Computed values

a hexagonal MoSe2(0001)/tetragonal LaCuOSe(100) heterostructure was studied in r²SCAN+rVV10 with HSE06 band edges, where its valence offset (film less substrate) equals -0.676 eV and its conduction offset (film less substrate) equals -1.90 eV.